intermetallic CuAu3In5Sn3 [Cm] | MACE-MPA-0 (machine-learned potential) | arithmetic mean of the Voigt and Reuss shear moduli 16.30 GPa | VRH-averaged elastic modulus E 44.79 GPa | maximum zone-centre vibrational frequency of the computational cell 137.0 cm⁻¹ | energy of mixing ΔE_mix (reference states: Au4In5Sn3 and Cu4In5Sn3, both in space group I-42m) 3.322 meV per atom | VRH Poisson's ratio 0.374 | polycrystalline P-wave velocity 3.011 km/s
intermetallic PtPd2Ni9 [P4/mmm] | r2SCAN+rVV10 | average DOS within approximately ±0.4 eV of the Fermi level 1.161 states/eV per atom | near-E_F spin polarization -74.93 % | highest spin magnetic moment among all atomic sites 0.882 μ_B
intermetallic W3Mo5 [Pmm2] | hybrid DFT (HSE06) | average DOS within approximately ±0.4 eV of the Fermi level 0.405 states/eV per atom | arithmetic mean of the Voigt and Reuss shear moduli 151.5 GPa | VRH-averaged elastic modulus E 389.8 GPa | VRH Poisson's ratio 0.286
TiMoSe3Te [P3m1], P incorporated on the Se sublattice (site 2 of 3), 1/12 substitution | rVV10 | average DOS within approximately ±0.4 eV of the Fermi level 0.481 states/eV per atom
Co2Cu2Al [I4/mmm], (001) surface, 7.1 Å film | DFT (PBEsol) | mean nearest-neighbour (NN) spacing 2.430 Å | film thickness (nucleus to nucleus) 5.635 Å | shortest interatomic contact 2.428 Å
intermetallic TaW2Mo8 (001) surface [C2/m], 11.9 Å thick film | EAM (force field) | surface energy σ 2.9 J/m2
intermetallic Fe14CoPt [Pm-3m], neutral vacancy on the Fe sublattice (site 2 of 3), relative to the pure elements, supercell of 32 atoms | DFT (PBEsol) | energy of formation 2.3 eV
intermetallic SrCaNi4Sn2 [P-6m2], neutral vacancy on the Ca sublattice, relative to the pure elements, supercell of 32 atoms | rev-vdW-DF2 (remark: doubtful: it includes the strain energy of another functional's geometry) | energy of formation 3.3 eV